## Mn2Fe3Ni7 in F222
MACE-MPA-0 (machine-learned potential) results
E_form: -0.03 eV atom⁻¹

## RhPtPd4 in C2/m
PET-MAD-S 1.6 (machine-learned potential) results
E_form: 0.04 eV atom⁻¹

## hexagonal W2MoCrN4 in P-62m, No. 189
vdW-DF2 results
remark: doubtful: it includes the strain energy of another functional's geometry
E_form: -0.09 eV atom⁻¹

## tetragonal AgIn3Sb2Te2 in P-4m2, No. 115
SevenNet-l3i5 (machine-learned potential) results
E_form: -0.22 eV atom⁻¹

## AlIn2Ga3PAs5 in R3
PET-OMat-S (machine-learned potential) results
E_form: -0.30 eV atom⁻¹

## orthorhombic Mg4La2IrRh in Amm2, No. 38
TM results
remark: doubtful: it includes the strain energy of another functional's geometry
E_form: -0.38 eV atom⁻¹

## monoclinic AgCuIn2Te3S in Cm, No. 8
PET-MAD-S 1.6 (machine-learned potential) results
E_form: -0.42 eV atom⁻¹

## triclinic Se2F in P1, No. 1
rVV10 results
E_form: -0.66 eV atom⁻¹

## Ag4Hg2Sn2Se7S in Pm
PBEsol results
E_form: -0.21 eV atom⁻¹

## RbKH2I4 in I422
MACE-MPA-0 (machine-learned potential) results
E_form: -0.89 eV atom⁻¹

## tetragonal PbFAt in P4/nmm, No. 129, 2D sheet, layer number N = 1
HSE06 results
remark: doubtful: it includes the strain energy of another functional's geometry
E_form: -1.66 eV atom⁻¹

## monoclinic Ca2AgAu3Ge2S8 in P2, No. 3
BLYP results
remark: doubtful: it includes the strain energy of another functional's geometry
E_form: -0.71 eV atom⁻¹

## monoclinic HgPb2Br4 in C2/m, No. 12
r2SCAN+rVV10 results
E_form: -1.00 eV atom⁻¹

## tetragonal ScCo4Sn2Ge4 in I-42m, No. 121
HSE06 results
remark: doubtful: it includes the strain energy of another functional's geometry
E_form: -0.09 eV atom⁻¹

## orthorhombic Ge2Si2C in Imm2, No. 44
AM05 results
remark: doubtful: it includes the strain energy of another functional's geometry
E_form: 0.41 eV atom⁻¹

## rhombohedral Li4ZnN2 in R-3m, No. 166
PET-OMAD-S+D3(BJ) (machine-learned potential) results
E_form: -0.54 eV atom⁻¹